DFT results

## the reaction CH3CH2OH* + F* → CH3CH2O* + HF* on Ru(0001) precovered with 11.8 F per nm², 1.02 nm² cell
rev-vdW-DF2 results
remark: this method missed its lab check on clean surfaces' barriers; it binds differently on the clean surface
difference in gas-referenced transition-state energy between the covered and clean surfaces (covered − clean): 1.31 eV

## RhF6* → RhF5* + F* on Rh(111) already carrying 5.0 × 10¹⁴ C2H5/cm², in-plane cell area 1.01 nm²
RPBE//rev-vdW-DF2 results
remark: it binds differently on the clean surface
difference in gas-referenced transition-state energy between the covered and clean surfaces (covered − clean): 0.81 eV

## elimination of one (CH3)3CN ligand from surface-bound Mo((CH3)3CN)2(N(CH3)2)2, leaving Mo((CH3)3CN)(N(CH3)2)2* and (CH3)3CN* on Mo(321) with a 16.2 B/nm² precoverage, in-plane cell area 1.67 nm²
RPBE//rev-vdW-DF2 results
remark: the barrier may be far too high, as the path may not begin at the reactant's lowest pose; the surface itself rearranges; only an estimate, as no saddle converged; the clean surface's value is doubtful
difference in gas-referenced transition-state energy between the covered and clean surfaces (covered − clean): 0.51 eV